DFT-HSE06 gives Mg_Al–La_Al in α-Al2O3 (lowest formation energy configuration for each q) (remark: not checked against measurements) a transition level above valence band (0/-1) of 1.50 eV, a pressure coefficient of the transition level's height above the valence band (0/-1) of 4 meV/GPa and a pressure coefficient of the transition level's depth below the conduction band (0/-1) of 48 meV/GPa.
DFT-HSE06 predicts that Si_O in c-In2O3 (+4 charge state, Si relaxes to an interstitial-like position next to the vacated site) has an on-site force constant of Si (softest direction) of 39.9 eV/Å², an on-site force constant of Si (intermediate direction) of 46.3 eV/Å² and an on-site force constant of Si (stiffest direction) of 52.0 eV/Å².
r²SCAN on HSE06 geometries predicts that Li on Ga's site next to a vacancy of O in beta-Ga2O3 (C2/m) (charge +1, spin 1/2, on the Ga site with 4 O at a mean 1.84 Å and the O site with 3 Ga at a mean 1.91 Å, about C1 symmetry, nucleus: Ga with 4 O at 1.83 to 1.89 Å, 1.89 Å from the atom with the most spin) (remark: the isotropic part lacks core polarization; in a test radical the isotropic part was over 25% off the all-electron value) has an isotropic ⁶⁹Ga hyperfine coupling a of -76.7 MHz and an axial ⁶⁹Ga hyperfine coupling b (A∥ = a + 2b) of 1.46 MHz.
r²SCAN ΔSCF on r²SCAN+rVV10 geometries predicts that a C atom (bonded to H, 2 C and Ni, and to Mo of the surface; one of 2 alike) of intact adsorbed NiCp2 on adsorbate-free Mo (110) facet (coverage = 0.89/nm2) (remark: not checked against measurements; partly dissociated, with a bond stretched by over 18%; at best metastable, as a reacted form is lower) has a core-level C 1s binding-energy shift (relative to C bonded to 4 H in gaseous CH4, after adding the adsorbate-free surface's work function) of -2.10 eV, an initial-state part of the C 1s shift (relative to C bonded to 4 H in gaseous CH4, after adding the adsorbate-free surface's work function) of 2.14 eV and a final-state (screening) part of the C 1s shift (relative to C bonded to 4 H in gaseous CH4, after adding the adsorbate-free surface's work function) of -4.24 eV.
r²SCAN+rVV10 predicts that the surface obtained from bare rutile GeO2(110) by removing 2.8 O per nm² and incorporating 2 Br for every O lost (simulation cell with a 1.07 nm² cross-section parallel to the surface) (remark: sensitive to the slab's thickness) has a mean Bader charge before the modification (surface Ge bonded to 1 Br of the added atoms) of 2.55 e, a mean Bader charge after the modification (surface Ge bonded to 1 Br of the added atoms) of 2.43 e, a mean length of the intact back bonds to O before the modification (surface Ge bonded to 1 Br of the added atoms) of 1.907 Å and a mean length of the intact back bonds to O after the modification (surface Ge bonded to 1 Br of the added atoms) of 1.901 Å.
HISS predicts that a silicon vacancy near the interface between SiO2 and Si0.75Ge0.25(110) strained to the Si lattice (8.5 Å deep on the Si0.75Ge0.25 side of interface 2, 1 Ge + 3 Si nearest neighbours, EF = E_VBM(Si0.75Ge0.25), referenced to elemental Si) (remark: one site in one model; not checked against measurements) has a formation energy (charge -1) of 4.91 eV.
RPBE ΔSCF on r²SCAN+rVV10 geometries predicts that a C atom (bonded to 3 H and N; C-N 1.46 Å) of intact adsorbed SiH2(NMe2)2 on Ru(0001) surface with a 1/4 ML p(2×2) oxygen adlayer in hcp hollow sites (coverage = 0.99/nm2) (remark: its lab check passed, but had no case like this; at best metastable, as a reacted form is lower; a bond of the surface opens) has a core-level C 1s binding energy (from the Fermi level, calibrated to one measured line) of 285.08 eV.
RPBE//r²SCAN+rVV10 gives the reaction Al(CH3COO)2* + F* → AlF(CH3COO)2(g) at the added Al atom (originally bonded to 5 F) on α-AlF3(01-12) plus one AlF3 unit (simulation cell with a 1.92 nm² cross-section parallel to the surface) (remark: not checked against measurements) a desorption energy of the etch product of 2.15 eV.
rev-vdW-DF2 gives the Ru(CH3CH(CH2)CH3)F4 adsorbate on the (Al,Ru)-terminated RuAl(110) slab (remark: some starts fell apart, so it may be short-lived) a net Bader charge on the adsorbate of -2.11 e, a work function change on adsorption (one adsorbate per 1.01 nm²) of -0.43 eV and a highest harmonic wavenumber of the adsorbate of 3060 cm-1.
r²SCAN+rVV10 predicts that F2 adsorption on clean P4_2/mnm SnO2(110) (coverage 0.78 per nm², reacted: split into 2 × F (on Sn), 1 F-F bond opened) has a nonlocal dispersion term of the adsorption energy of -0.20 eV.
DFT-HSE06 gives O_i in InAlP2 (P-4m2, no. 115) (remark: a lower state may be missing; this method missed its lab check) a highest stable charge of 0.00 e and a lowest stable charge of -2 e.
DFT-r2SCAN gives Hf0.75Zr0.25O2 (polar orthorhombic Pca2₁) doped with Al on 6.25% of the cation sublattice and charge-balanced by vacancies on 1.56% of O sites (unstressed, disorder represented by a single Hf23Zr7Al2O63 quasirandom cell) (remark: not checked against measurements) a computed band gap (counting any defect levels) of 4.16 eV.